Simulation summary

r2SCANh run on Sr16Ge15RuO48 (space group Fm-3m) finished: formation energy = -2.42 eV/atom
DFT-r2SCAN run on TiRu3O8 (space group Immm) finished: formation energy = -1.68 eV/atom
DFT-r2SCAN run on SrAu2In2 (space group P4/nmm) finished: formation energy = -0.62 eV/atom
r2SCAN+rVV10 run on glaserite-type tripotassium sodium diselenate finished: formation energy = -1.59 eV/atom
DFT-r2SCAN run on Nd2Ta2O7Cl2 (space group C2/m) finished: formation energy = -3.28 eV/atom
DFT-r2SCAN run on Fe2AsS3 (space group Pm) finished: formation energy = -0.41 eV/atom
r2SCAN+rVV10 run on V5Mo4Al (space group C2/m) finished: formation energy = -0.12 eV/atom
r2SCAN+rVV10 run on TaNb (space group Cmmm) finished: formation energy = 0.00 eV/atom
r2SCAN+rVV10 run on Ti3RuO8 (space group Immm) finished: formation energy = -2.82 eV/atom
r2SCAN+rVV10 run on MgZn4O5 (space group I-4m2) finished: formation energy = -1.90 eV/atom
DFT-r2SCAN run on perovskite YRuO3 finished: formation energy = -2.44 eV/atom
DFT-r2SCAN run on Ni3AlO6 (space group P-3m1) finished: formation energy = -1.58 eV/atom
r2SCAN+rVV10 run on SiAs4Se8 (space group P-1) finished: formation energy = -0.18 eV/atom
DFT-r2SCAN run on Y5MgAl3 (space group P63/mcm) finished: formation energy = -0.34 eV/atom
r2SCAN+rVV10 run on Mg3Hg2Se5 (space group C2) finished: formation energy = -0.95 eV/atom
r2SCAN+U run on Sr16Mn8O29 (space group P1) finished: formation energy = -2.77 eV/atom